| Formula | Space group | System | Functional | Remark | Result |
|---|---|---|---|---|---|
| Pb₂Sn₂SSe₂Te | Pmmm | - | PBEsol | - | mass density 7.208 g/cc; avg. NN distance r_NN 2.981 Å; cell length a 4.275 Å; lattice constant b 6.099 Å; lattice constant c 8.566 Å; mean Pb–neighbor distance (6 nearest neighbors) 3.037 Å |
| AlIn₂ScN₄ | C2/m | neutral Nᵢ, 32-atom cell, from the pure elements | r2SCAN | doubtful: it includes the strain energy of another functional's geometry | E_f 2.63 eV |
| CuZrSi₂ | P4/nmm | neutral Va_Cu, 32-atom cell | PBEsol | - | average outward movement of the atoms coordinating the defect site -0.059 Å; maximum host-atom displacement 0.179 Å |
| Sc₂SeTeS | - | two-dimensional (2D) nanosheet | LAK | doubtful: it includes the strain energy of another functional's geometry | mixing enthalpy ΔH_mix with respect to Sc₂SeTe₂ and Sc₂SeS₂ in the same 2D structure 46.66 meV atom⁻¹ |
| O3-NaCoO2 | R-3m | (11-20) surface, 4.4 Å film | PET-OMAD-S (machine-learned potential) | - | γ_surf 1.69 J/m2 |
| Al₄P₃As (010) surface | Cm | 3.9 Å film | r2SCAN | - | avg. NN distance r_NN 2.297 Å; geometric slab thickness excluding atomic radii 2.617 Å; shortest interatomic distance 2.279 Å |
| NiFe₃ | - | (111) surface slab, about 8 Å thick, with Mo for the outermost Fe | PBEsol | - | D(E) averaged from about 0.2 eV below to about 0.2 eV above E_F 1.122 states/eV per atom; spin polarisation near the Fermi level -2.86 %; maximum local spin moment 1.488 μ_B |
| CaPd2Ge2 | I4/mmm | Sr substituting for Ca, 1 in 5 | WC | doubtful: it includes the strain energy of another functional's geometry | energy of substitution -0.07 eV |
| GaInO₃ | R32 | neutral Va_In, 40-atom cell, from the pure elements | PBEsol | - | E_f 8.03 eV |
| Co₃Pt | Cmmm | - | EAM (force field) | - | volume 11.9 A^3/atom |
| AlIn₄P₂As₃ | I4̄m2 | - | PBEsol | - | E_form -0.24 eV per atom |
| δ′-NbN | P63/mmc | (10-10) surface, 7.8 Å film | PET-MAD-S 1.6 (machine-learned potential) | - | γ_surf 2.34 J/m2 |
| HgY (110) surface | Pm3̄m | 15.6 Å film | r2SCAN | - | γ_surf 1.02 J/m2 |
| AlScN₂ (112̄0) surface | P3m1 | 8.3 Å film | PBE | - | calculated energy gap 2.10 eV |
| Cd₂ZnSSe₂ | Cm | neutral Va_Zn, 30-atom cell | PBE | - | average outward movement of the atoms coordinating the defect site -0.010 Å; maximum host-atom displacement 0.172 Å |
| ZrHfS₄ | C2/m | two-dimensional (2D) nanosheet, 1 layer | PBE+D3(BJ) | - | conduction band minimum below the vacuum level 5.27 eV |